DFT results

compound & system & method & remark & band position (harmonic approximation) [cm^-1] & harmonic vibrational frequency upon H-to-D isotopic substitution [cm^-1] \\
\hline
α-quartz SiO2(0001) with 9.7 geminal silanols per nm² & band of the Si-O stretch of OH bonded to Si (the lower in wavenumber of 2 such; one mode per cell), 1.4 nm² cell & r²SCAN+rVV10 & such values missed their lab check in r2SCAN+rVV10; less sure, as it couples to atoms that were held & 905 & 901 \\